second transition state in the aqueous oxidation of the Si-P bond of SiH2(OH)-PH2 (a cluster model of phosphorus-doped silicon) by H2SO5, 3 further explicit waters, etchant at 1 mol/L, its parts already together, multistep oxidation; at this point: 2 H transfers | B3LYP-D4/C-PCM | Si(central)–P(leaving) bond length 2.316 Å | abs(ν_imag) 742 cm-1